Computed values

1. solid Cr(C8H10)(CO)3 (C8H10 has SMILES Cc1cccc(C)c1), molecular crystal, space group P21/m, 2 formula units per primitive cell: r²SCAN+rVV10//rev-vdW-DF2 (remark: the same calculation in rev-vdW-DF2 missed its lab check on differences between like compounds; melting and decomposition are ignored) log10 of the vapor pressure in Pa at 25 °C -2.8, log10 of the vapor pressure in Pa at 50 °C -1.3, log10 of the vapor pressure in Pa at 100 °C 1.0, log10 of the vapor pressure in Pa at 150 °C 2.7, temperature at which the vapour pressure of the solid reaches 1 Torr 405 K